We ran r2SCAN on a Zn atom (bonded to 4 O; 3.78 Å from the defect) at interstitial H (charge -1; as H on metal; nearest metals Zn at 1.7 Å, Ga at 1.8 Å, Zn at 2.7 Å, Ga at 2.9 Å and Zn at 3.0 Å) in amorphous InGaZnO4 (remark: such values missed their lab check; a learned potential made the glass; usually not the lowest form at this charge) and found that its C_Q(⁶⁷Zn) is -20.1 MHz and its asymmetry ηQ of the quadrupole coupling tensor is 0.71. We ran LAK on r2SCAN geometries on a Zn atom (bonded to 3 O and 1 H; to 4 O without the defect; 1.68 Å from the defect) at an O vacancy holding one H (charge -1; as H on metal; the missing O was bonded to 4 Zn; nearest metals Zn at 1.3 Å, Zn at 1.7 Å, Zn at 1.7 Å, Zn at 2.8 Å and In at 3.3 Å) in amorphous In-Zn mixed oxide with a molar In-to-Zn ratio of 1:3 (remark: such values missed their lab check; a learned potential made the glass; it may ionize in a larger cell; metals trap two of the electrons, and in HSE06 such forms are almost never as stable as charge +1; includes a lasting rearrangement of the glass) and found that its C_Q(⁶⁷Zn) is 10.2 MHz. We ran r2SCAN on a Zn atom (bonded to 4 O; 3.87 Å from the defect) at an O vacancy holding one H (charge -1; as H on metal; the missing O was bonded to 2 In and 2 Zn; nearest metals Zn at 1.6 Å, In at 1.9 Å, Zn at 2.3 Å, In at 2.8 Å and Zn at 3.5 Å) in a-InGaZnO (In:Ga:Zn = 1:1:2) (remark: such values missed their lab check; a learned potential made the glass; metals trap two of the electrons, and in HSE06 such forms are almost never as stable as charge +1) and found that its C_Q(⁶⁷Zn) is 21.3 MHz and its asymmetry ηQ of the quadrupole coupling tensor is 0.27. When a Zn atom (bonded to 5 O; 3.66 Å from the defect) at an O vacancy holding one H (charge -1; as H on metal; the missing O was bonded to 2 In and 1 Ga; nearest metals Ga at 1.6 Å, In at 1.9 Å, In at 2.3 Å, In at 3.2 Å and Zn at 3.3 Å) in a-InGaZnO (In:Ga:Zn = 1:2:1) is calculated with HSE06 on r2SCAN geometries (remark: such values missed their lab check; a learned potential made the glass; metals trap two of the electrons, and in HSE06 such forms are almost never as stable as charge +1), the C_Q(⁶⁷Zn) is -27.2 MHz. We ran HSE06 on r2SCAN geometries on a Zn atom (bonded to 4 O; 3.92 Å from the defect) at interstitial H (charge -1; as H on metal; nearest metals In at 1.8 Å, In at 2.1 Å, Ga at 2.9 Å, In at 3.6 Å and In at 3.7 Å) in a-InGaZnO (In:Ga:Zn = 10:1:1) (remark: such values missed their lab check; a learned potential made the glass; usually not the lowest form at this charge) and found that its C_Q(⁶⁷Zn) is -19.1 MHz. We ran r2SCAN on a Zn atom (neighbours O at 1.82 and 1.92 Å; H at 1.58 Å; nearest metal Zn at 2.78 Å; 1.58 Å from the defect) at interstitial H (charge -1; as H on metal; nearest metals Zn at 1.6 Å, Zn at 1.7 Å, Zn at 2.4 Å, Zn at 2.8 Å and Ga at 3.5 Å) in amorphous Ga-Zn oxide (Ga:Zn = 2:1) (remark: such values missed their lab check; a learned potential made the glass; usually not the lowest form at this charge; includes a lasting rearrangement of the glass) and found that its C_Q(⁶⁷Zn) is 56.6 MHz and its asymmetry ηQ of the quadrupole coupling tensor is 0.42. When a Zn atom (neighbours O at 1.96, 1.97, 1.99 and 2.03 Å; nearest metal Zn at 2.63 Å; 2.59 Å from the defect) at interstitial H (charge +1; as a hydroxyl; nearest metals Zn at 2.4 Å, Zn at 2.6 Å, Zn at 2.6 Å, Zn at 2.6 Å and Zn at 2.7 Å) in amorphous Ga-Zn mixed oxide with a molar Ga-to-Zn ratio of 1:5 is calculated with r2SCAN (remark: such values missed their lab check; a learned potential made the glass), the C_Q(⁶⁷Zn) is 14.1 MHz and the asymmetry ηQ of the quadrupole coupling tensor is 0.15. When a Zn atom (bonded to 5 O; to 4 O without the defect; 2.82 Å from the defect) at interstitial H (charge +1; as a hydroxyl; nearest metals Zn at 2.6 Å, In at 2.8 Å, Zn at 2.8 Å, In at 2.9 Å and Ga at 3.0 Å) in a-InGaZnO (In:Ga:Zn = 5:1:3) is calculated with LAK on r2SCAN geometries (remark: such values missed their lab check; a learned potential made the glass; includes a lasting rearrangement of the glass; the sign means little, as η is near 1), the C_Q(⁶⁷Zn) is -22.8 MHz.